DFT results

[HSE] Li2MoBr6 (R-3) (remark: doubtful): calculated band gap = 0.94 eV